crystal	system	theory	remark	log10 of the uptake rate on W(110) over that on Si3N4 (150 °C)	log10 of the uptake rate on W(110) over that on Si3N4 (250 °C)	log10 of the uptake rate on W(110) over that on Si3N4 (350 °C)
bare W(110) versus amorphous Si3N4 with 4.3 NH2 and 4.3 NH per nm²	initial uptake of Mo(CO)6 after the inhibitor bis(dimethylamino)dimethylsilane (100 Pa; a full layer wherever it stays), precursor at 10 Pa	transition-state theory on optB88-vdW//r²SCAN+rVV10 (no better than guessing on published processes)	r2SCAN+rVV10 missed its lab check on sticking probabilities; first steps on ideal surfaces, not a film's selectivity; one patch of a glass that a learned potential made; the slab has a lower form; this approach missed its lab check on selectivity; uptake on W(110) is rough	3.7	2.6	1.9